Within GGA-PBEsol, the band of the Si-O stretch of O bonded to Hf and Si (mixed with the Hf-O stretch of O bonded to Hf and Si; one mode per cell) at the reacting site before the step Hf-O-H* + Ti(OMe)4 → Hf-O-Ti(OMe)3* + MeOH (earlier: HfCl4 binds at O-H and loses Cl as HCl, then H2O replaces the grafted group's Cl with OH, releasing HCl (three times)) on α-cristobalite SiO2(101) with 4.9 single silanols per nm² (1.6 nm² cell) (remark: such values missed their lab check in r2SCAN+rVV10) is found to have a harmonic vibrational wavenumber ν̃ of 1036 cm⁻¹.